According to GGA-PBEsol, a (100) slab of tetragonal Cu$_{4}$Pt$_{5}$ in I4/mmm (8.1 Å film) has a density of states within about 0.2 eV of the Fermi level of 1.157 states/eV per atom.
According to r2SCAN+D3(BJ), neutral Te$_{\mathrm{Se}}$ (site 3 of 3) in a sheet of Pt$_{2}$Se$_{3}$Te (24-atom cell, from the pure elements) has a formation energy of 0.0 eV.